Cs2MnCl5Br (I4mm), spins parallel
functional: HSE
net magnetic moment μ: 0.33 μ_B/atom

C8H6N2O2Se4 (P-1), +1.6% biaxial strain in the (100) plane, other dimensions held
functional: HSE06+D3(BJ)
calculated band gap: 1.39 eV

Ba2Mg2As2O (I4/mmm)
functional: LDA
remark: doubtful: it includes the strain energy of another functional's geometry
E_f: -1.66 eV per atom

MnAl2Ge (Cmcm), -1.5% biaxial strain in the (010) plane
functional: GGA-PBEsol
average DOS within approximately ±0.2 eV of the Fermi level: 0.463 states/eV per atom
spin polarization near the Fermi level: -36.98 %
maximum atom-resolved spin moment: 0.649 Bohr magnetons
ΔE vs. the undeformed cell: 4.744 meV atom⁻¹
mean biaxial stress (tension positive): -3.167 GPa

GdCuAl4Ge2 (R-3m), on the lattice of GdAuAl4Ge2
functional: HSE
calculated band gap: 0.00 eV

CuS2C2O6F6 (P-1), -1.5% uniaxial strain along [010]
functional: r2SCAN+D3(BJ)
distance from sulfur to the furthest atom in its first coordination sphere: 1.461 Å
mean ε_trans: 0.284 %

Ge3Si6C5 (R3m)
functional: rev-vdW-DF2
average DOS within approximately ±0.4 eV of the Fermi level: 0.269 states/eV per atom

VMnFe4 (F-43m)
functional: PET-OMat-S (machine-learned potential)
B0: 133 GPa

hafnium niobium telluride Hf2Nb3Te4 (Cm), +1.2% shear strain between [001] and [010]
functional: r2SCAN+D3(BJ)-ATM
average DOS within approximately ±0.2 eV of the Fermi level: 0.392 states/eV per atom

intermetallic RuPtCoAl3 (P4mm), -3% biaxial strain in the (001) plane
functional: GGA-PBEsol
cell volume per atom: 12.5 Å³ per atom

HgVC4N4S4 (I-4)
functional: vdW-DF-C09
calculated band gap: 0.00 eV

SeO2 (Fm-3m)
functional: rev-vdW-DF2
B0: 173 GPa